First-principles data

Q: What does PBEsol ΔSCF on r2SCAN+rVV10 geometries give for a surface Zn atom (bonded to 4 O, and to O of the adsorbate; 1.4 Å below the adsorbate-free surface's top heavy atom) beside reacted HCOOH (split into CHO2 (on Zn) and H (on O)) on hydroxylated wurtzite ZnO(10-10) with 3.0 on-top OH, 3.0 μ-OH and 3.0 H2O per square nanometre (adsorbed at an areal density of 0.75/nm²) (remark: other products may be lower)?
A: The binding energy offset of the zinc 2p3/2 photoemission peak from the substrate's own peak is 0.43 eV.

Task: estimate the HSE06 ΔSCF on r2SCAN+rVV10 geometries result for an F atom (in a molecule with no bond to the surface; bonded to Cl; F-Cl 1.60 Å) of intact adsorbed ClF3 on fluorinated monoclinic HfO2(-111) surface (18.3 F/nm²) (adsorbed at an areal density of 0.76/nm²) (remark: not checked against measurements; the surface is metastable, as it has a lower form; partly dissociated, with a bond stretched by over 18%; a bond of the surface opens; less sure, as electrons probably drifted into a level that the hole pulls down).
Answer: F 1s core-level shift relative to F bonded to Cl in gas-phase ClF3 (heavy-atom neighbor at 1.61 Å) -0.07 eV

Q: What does DD-RSH-CAM + a hydrogenic model with r2SCAN's band mass give for Pt_i in ordered PbZr0.5Ti0.5O3 (R3m) (remark: a lower state may be missing; spin-orbit coupling matters here, and is left out; less sure for a partly filled d or f shell; this method missed its lab check)?
A: The trap level Et − Ev (+1/0) is 4.42 eV and the trap depth Ec − Et (+1/0) is 0.00 eV.

Task: estimate the rev-vdW-DF2 result for the band of the symmetric Ru-Al stretch of Al bonded to two C and three Ru (mixed with the motion of the slab's own bonds; one mode per cell) at the reacting site after the step AlMe3 → AlMe2* + Me* on Ru(0001) (clean) (1.0 nm² surface cell) (remark: such values missed their lab check in r2SCAN+rVV10; the product may have lower forms).
Answer: ω_harm 294 cm^-1

Q: What does binary-encounter-Bethe (BEB) theory on Hartree-Fock orbitals with an ωB97M-V threshold give for gaseous Ti(OMe)4(OMe2) (name: (dimethyl ether)tetramethoxotitanium) (remark: not checked against measurements)?
A: The rate coefficient for ionization by electron impact (Maxwell–Boltzmann distribution, k_BT_e = 2 eV) is 3.7e-16 m³/s, the rate coefficient for ionization by electron impact (Maxwell–Boltzmann distribution, k_BT_e = 3 eV) is 3.5e-15 m³/s, the rate coefficient for ionization by electron impact (Maxwell–Boltzmann distribution, k_BT_e = 5 eV) is 2.7e-14 m³/s and the rate coefficient for ionization by electron impact (Maxwell–Boltzmann distribution, k_BT_e = 10 eV) is 1.6e-13 m³/s.

Task: estimate the DD-PBE0 on HSE06 geometries result for Ti on Hf's site next to Y on Hf's site in HfSiO4 (I41/amd) (charge 0, spin 1/2, about C1 symmetry, nucleus: Si with 4 O at 1.58 to 1.67 Å, 1.67 Å from the atom with the most spin) (remark: the isotropic part lacks core polarization).
Answer: isotropic hyperfine constant a(²⁹Si) 18.8 MHz and anisotropic HF interaction constant b for ²⁹Si (defined by A∥ = a + 2b) -0.76 MHz

Task: estimate the B3LYP-D4/C-PCM with no outer waters result for [In(C6H4O2)3]3− in water (distorted octahedral, singlet, ligand bound by 6 phenolic O; ligand, in any protonation state: catecholate).
Answer: r(In–O_phenolic) 2.188 Å

Task: estimate the r²SCAN result for CdSe (F-43m) (in shear on (111) along [11-2], other stresses relaxed).
Answer: change in volume when sheared to 21% strain -1.9 %, change in volume when sheared to 24.5% strain -2.7 %, change in volume when sheared to 28% strain -3.5 %, change in volume when sheared to 31.5% strain -4.4 %, change in volume when sheared to 35% strain -5.4 % and change in volume when sheared to 38.5% strain -6.4 %

Task: estimate the HSE result for a Si vacancy with N in place of C beside it near the interface of nitrided SiO2 on the polar faces of 4H-SiC (3.2 Å into the 4H-SiC from interface 1, the Si face, (0001), of 4H-SiC against nitrided SiO2) (remark: one site in one model; the defect moves or rebonds away from this site; its rebonding leaves an atom further out short of a bond; not checked against measurements).
Answer: passivation reaction energy (negative if exothermic) exchanging atoms with N2 molecules and graphite (Fermi level at mid-gap of 4H-SiC) -2.14 eV

Task: estimate the r²SCAN result for interstitial H at the Zn core of the 30° Shockley partial in ZnTe (F-43m) (Burgers vector 1/6⟨112⟩, line along ⟨110⟩, glide plane (111), core structure: glide set, unreconstructed, one defect per 17.3 Å of line) (remark: this method missed its lab check in Si; includes the potential of a charged line, which depends on the cell).
Answer: Eb to the dislocation (Eb > 0 attractive), EF at midgap, q_core = -1, q_bulk = +1 2.14 eV and Eb to the dislocation (q = -1, Eb > 0 attractive) 1.99 eV

Task: estimate the r2SCAN+rVV10 result for perovskite CaTiO3 with 2 Sr for Ca and 2 Zr for Ti in 8 formula units (one quasi-random cell, stress-free, space group Cc) (remark: not checked against measurements).
Answer: average bond length dav of Sr 2.663 Å, minimum Sr bond distance d_min 2.548 Å, effective CN of Sr atoms 9.6, largest strontium shift from the ideal position 0.21 Å, average bond length dav of Ca 2.475 Å and minimum Ca bond distance d_min 2.304 Å

Task: estimate the r²SCAN result for Mn-doped SiGe (F-43m, 3.7×10²⁰ cm⁻³, 1.56% of Ge sites substituted) (ordered alloy, neutral dopants in a periodic supercell, undoped r2SCAN lattice parameters, without SOC) (remark: not checked against measurements; its carriers are neither clearly free nor bound; the valence band edge is ill-defined).
Answer: calculated average energy above Ev of the dopant-induced gap band in the majority-spin channel 0.32 eV, calculated offset from the valence band maximum to the bottom of the majority-spin in-gap dopant band 0.10 eV, calculated top of the majority-spin in-gap impurity band relative to the VBM 0.52 eV, electron filling of the in-gap majority-spin dopant band 4 %, dopant (Mn) contribution to the spin-majority defect band in the gap 23 % and contribution from the neighbours of Mn to the impurity band in the band gap (majority spin) 21 %